| formula | symmetry | system | theory | remark | result |
|---|---|---|---|---|---|
| tetragonal CsNaSe | P4/nmm | conduction-band electrons | HSE06+SOC | - | maximum PF/τ at 600 K 8.5 ×10¹⁰ W/(m K² s); maximum PF/τ at 900 K 18 ×10¹⁰ W/(m K² s) |
| Ni2Cu | P-3m1 | - | r2SCAN+SOC | - | MAE per unit volume -0.66 MJ/m³; E$_{MAE}$ -0.066 meV per magnetic atom |
| orthorhombic Na$_2$ZnSi$_2$O$_6$ | Fdd2 | - | r2SCAN meta-GGA | - | rms displacement of Na along the a axis at 298 K 0.113 Å; b-axis RMS displacement of Na at 298 K 0.105 Å; Na c-axis RMS displacement at 298 K 0.144 Å; rms displacement of Zn along the a axis at 298 K 0.090 Å; b-axis RMS displacement of Zn at 298 K 0.084 Å; Zn c-axis RMS displacement at 298 K 0.096 Å |
| triclinic TeS | P1 | 300 K | r2SCAN+rVV10 | - | median phonon group velocity (heat-carrying modes, κ$_{max}$ direction) 1.7 km/s |
| tetragonal Ti$_3$Co$_2$Ir | P4/mmm | - | r2SCAN+SOC | - | MAE per unit volume -0.29 MJ/m³; E$_{MAE}$ -0.075 meV per magnetic atom |
| hexagonal Zr$_3$Ir$_2$PtAl$_3$ | P-62m | - | r2SCAN meta-GGA | - | EFG tensor eigenvalue V$_{zz}$ for Ir 44.8 ×10²¹ V/m²; η of the EFG at Ir 0.00 |
| VNi2Pt8 | C2/m | - | r2SCAN+SOC | - | orbital moment μ$_L$ of Ni for b-axis magnetisation 0.020 Bohr magnetons; μ$_{orb}$ of V (spins ∥ [0.43 0 1]) 0.084 Bohr magnetons; μ$_{orb}$ of Ni (spins ∥ [0.43 0 1]) 0.026 Bohr magnetons |
| film of Sb(0001) on Al$_2$O$_3$(0001) (corundum type) | - | - | r2SCAN+rVV10 | this method failed a lab check: a work of adhesion's change between two substrates | Young–Dupré contact angle 35 ° |
| cubic perovskite barium zirconate | - | native barium interstitial, optimal growth conditions for forming the defect | r2SCAN with HSE06 band edges | - | energy of defect formation with the Fermi level at the gap centre 4.10 eV |
| trigonal Ba$_3$MgRuIrO$_9$ | P-3m1 | - | r2SCAN shifted to the HSE06 gap | - | direct absorption coefficient at 589 nm 8.6 per μm |
| NbS$_2$/1L BiOCl | - | - | r2SCAN+rVV10 with HSE06 band edges | this method failed a lab check: a barrier's change between two contacts, against spectra | electron injection barrier 1.449 eV |
| PtAs$_2$(100) (Pa-3)/Mg$_3$NF$_3$(100) (Pm-3m) interface | - | - | r2SCAN+rVV10 with HSE06 band edges | - | valence-band edge of the film above that of the substrate 2.75 eV; conduction-band edge of the film above that of the substrate -2.09 eV |
| monoclinic Cs$_8$Au$_3$I$_4$ | C2/m | - | r2SCAN+rVV10 shifted to the HSE06 gap | - | n (λ = 589 nm, E at 19° to a) 1.80; refractive index (589 nm, 64° from c) 1.90 |
| Ag$_2$BaGeS$_4$(110) (I-42m)/Ge$_4$As$_2$Te$_7$(0001) (R-3m) interface | - | - | r2SCAN+rVV10 with HSE06 band edges | this method missed its lab check | valence-band edge of the film above that of the substrate -0.08 eV; conduction-band edge of the film above that of the substrate 1.43 eV |
| orthorhombic Ba$_2$PdAuAl$_4$ | Amm2 | Au-197 Mossbauer data | r2SCAN meta-GGA | - | quadrupole splitting (QS) at the Au site 2.27 mm/s; EFG tensor eigenvalue V$_{zz}$ for Au 20.4 ×10²¹ V/m²; η of the EFG at Au 0.56 |
| rhombohedral MgIr$_3$Si$_7$ | R-3c | Ir-193 Mossbauer data | r2SCAN meta-GGA | - | quadrupole splitting (QS) at the Ir site 0.62 mm/s; EFG tensor eigenvalue V$_{zz}$ for Ir 4.02 ×10²¹ V/m²; η of the EFG at Ir 0.11 |
| orthorhombic Sr$_2$ZnPdO$_5$ | Cmc2$_1$ | aluminum on the zinc site, μ$_i$ fixed by the host's decomposition phases | r2SCAN with HSE06 band edges | further charges may be stable | energy of defect formation with the Fermi level at the gap centre -0.03 eV |
| Ba4IrBr4 | C2/m | - | r2SCAN+rVV10 | - | EFG tensor eigenvalue V$_{zz}$ for Ir 25.4 ×10²¹ V/m²; η of the EFG at Ir 0.21; Ir quadrupolar coupling magnitude 501 MHz; Ir NQR frequency ν$_{NQR}$ (highest line) 252 MHz |
| Mg2Ir5B2As | P4/mbm | holes | r2SCAN+SOC | The undoped crystal's own electrons and holes change the coefficient by 10 μV/K or more up to 10²¹ per cm³ at 300 K, up to 10²¹ at 600 K and up to 10²¹ at 900 K, and the second set's often at heavier doping and lower temperature too. Those values, of which some even have their sign reversed, hang on the overlap, and on giving electrons and holes the same relaxation time. r2SCAN can close a real gap | Seebeck coefficient (1e+20 cm⁻³ doping, 600 K) -5 uV/K |
| RbNa2CrF8 | P-1 | - | r2SCAN+U | - | effective density of states in the valence band at 300 K 3.7e+20 cm⁻³; energy offset to the valence-band maximum of the other spin channel 1.06 eV |
| Hf2TaMn9 | R-3m | - | r2SCAN+SOC | - | MAE per unit volume 1.40 MJ/m³; E$_{MAE}$ 0.17 meV per magnetic atom |
| ZnPt3O6 | Cmmm | F on O's site, site 4j at 0 0.15 0.5 | HSE06 hybrid DFT | further charges may be stable | E(0/1+) - E$_{VBM}$ 0.46 eV; E$_{CBM}$ - E(0/1+) 0.77 eV; E(1-/0) - E$_{VBM}$ 0.66 eV; E$_{CBM}$ - E(1-/0) 0.57 eV |
| orthorhombic V$_6$MnRu | Amm2 | - | r2SCAN meta-GGA | - | A^U 1.7 |
| Ca2Sn3O8 | C2/m | holes | HSE06+SOC | The holes are so heavy that they may hop rather than move in bands, which the calculation assumes | Seebeck coefficient (1e+18 cm⁻³ doping, 300 K) 786 uV/K; Seebeck coefficient (1e+19 cm⁻³ doping, 300 K) 587 uV/K; Seebeck coefficient (1e+20 cm⁻³ doping, 300 K) 389 uV/K; Seebeck coefficient (1e+21 cm⁻³ doping, 300 K) 191 uV/K |